Simulation summary

PBEsol run on Cs2TeI4 (101) (I4/mmm, #139), 19.3 Å thick film finished: electron affinity χ = 3.38 eV
rev-vdW-DF2 run on Nb2Sn3S6Se4 (Cm), sheet, 1 layer finished: electron affinity χ = 5.64 eV
HSE06 run on lead metastannate (PbSnO3) (R-3c, #167), (11-20) facet, 8.7 Å thick film finished: electron affinity χ = 3.61 eV
r2SCAN+SOC run on tetragonal rutile tin dioxide (101), 8.0 Å thick film finished: electron affinity χ = 6.13 eV; vs experimental value: SnO2 (P42/mnm): electron affinity 4.8 eV
optB88-vdW run on LiC2HO2 (010) (P-1, #2), 4.7 Å thick film finished: electron affinity χ = 3.47 eV
HSE06 run on HgZn2S2Se (11-20) (P3m1, #156), 9.9 Å thick film finished: electron affinity χ = 4.06 eV
r²SCAN run on Li2UBr6 (110) (C2/m, #12), 11.3 Å thick film finished: electron affinity χ = 5.38 eV
r²SCAN run on BNbO4 (F-43m), (110) surface, 5.4 Å film finished: electron affinity χ = 4.59 eV
vdW-DF3-opt2 run on GaAlCl4 (P21/c), (001) surface, 14.1 Å film finished: electron affinity χ = 2.96 eV
LDA run on Sr2GeNAs (010) (P21/m, #11), 7.9 Å thick film finished: electron affinity χ = 2.59 eV
HSE06 run on AgCd2GaSe4 (100) (I-42m, #121), 12.0 Å thick film finished: electron affinity χ = 4.77 eV
LDA run on low cristobalite (silica), (001) facet, 7.0 Å thick film finished: electron affinity χ = 4.71 eV; vs experimental value: SiO2 (amorphous): electron affinity 0.9 eV (300 K, approximate)
PBEsol run on antimony sulfide (Sb2S3), neutral Sb antisite on the S site (2-fold site) in a sheet, 30-atom simulation cell (remark: doubtful) finished: electron affinity χ = 4.81 eV
HSEsol run on ordered HfPtS1.5Se2.5, S-site As (site 1 of 3) in a sheet, 1-in-9 replacement finished: electron affinity χ = 5.07 eV
HISS run on Fr2MgF4 (100) (I4/mmm, #139), 4.2 Å thick film finished: electron affinity χ = 0.92 eV
EV93 run on Cd3Se2Te (010) (Imm2, #44), 13.2 Å thick film finished: electron affinity χ = 3.68 eV
optPBE-vdW run on RbMnO4 (Pnma), (001) surface, 3.8 Å film finished: electron affinity χ = 5.12 eV
PBEsol run on Al2VO5 (001) (Cmcm, #63), 9.6 Å thick film finished: electron affinity χ = 4.54 eV
PBEsol run on Ba2CN2I2 (010) (C2/m, #12), 7.1 Å thick film finished: electron affinity χ = 1.74 eV
HSE06 run on LaCu2F6 (010) (C2/m, #12), 6.1 Å thick film finished: electron affinity χ = 4.74 eV
PBE0@PBE run on Ba2TlPCl2 (11-20) (P-6m2, #187), 8.9 Å thick film finished: electron affinity χ = 1.70 eV
r²SCAN run on KLiZnTe2 (100) (I-4m2, #119), 13.0 Å thick film finished: electron affinity χ = 2.73 eV
r2SCAN+D3(BJ)-ATM run on CaLa2ZrO6 (010) (P21/c, #14), 6.0 Å thick film finished: electron affinity χ = 1.72 eV
PBEsol run on CuC2NH2Br (P-1), sheet, 1 layer finished: electron affinity χ = 3.67 eV